Calculations on an O atom (of a hydroxyl; neighbours Zn at 1.93 Å (which has 4 O), Zn at 1.96 Å (4 O); H at 0.985 Å; 0.99 Å from the defect) at interstitial H (charge -1; as a hydroxyl; nearest metals Zn at 2.4 Å, In at 2.5 Å, Zn at 2.6 Å, Zn at 3.0 Å and In at 3.0 Å) in amorphous In-Ga-Zn oxide (In:Ga:Zn = 2:1:2) with DFT-r2SCAN (remark: not checked against measurements; a learned potential made the glass; it may ionize in a larger cell; metals trap two of the electrons, and in HSE06 such forms are almost never as stable as charge +1; includes a lasting rearrangement of the glass; without the cell's charged background, about 0.2 eV higher per unit of positive charge; with the core hole its sign may differ) yield an O 1s BE shift (initial state only) vs. mean O BE of the defect-free film of 0.32 eV and a defect-induced initial-state shift in the O 1s binding energy of the same atom of 0.58 eV.
With DFT-r2SCAN, we obtain for an O atom (bonded to 1 Ga and 2 Zn; 3.69 Å from the defect) at interstitial H (charge +1; as a hydroxyl; nearest metals Zn at 2.4 Å, Zn at 2.5 Å, Zn at 2.6 Å, Zn at 2.6 Å and Ga at 2.8 Å) in amorphous Ga-Zn oxide (Ga:Zn = 1:5) (remark: not checked against measurements; a learned potential made the glass; without the cell's charged background, about 0.2 eV higher per unit of positive charge; with the core hole its sign may differ) an O 1s BE shift (initial state only) vs. mean O BE of the defect-free film of -0.15 eV and a defect-induced initial-state shift in the O 1s binding energy of the same atom of 0.09 eV.